We ran GGA-PBEsol on a (11-20)-oriented surface of CoCuAl₃ (P3m1, No. 156) (8.1 Å film) and found that its DOS within ~0.2 eV of EF is 0.476 states/eV per atom.
When a two-dimensional structure of ScHO₂ (Cmc2₁, No. 36) (2 layers) is calculated with HSEsol, the calculated Eg is 5.53 eV.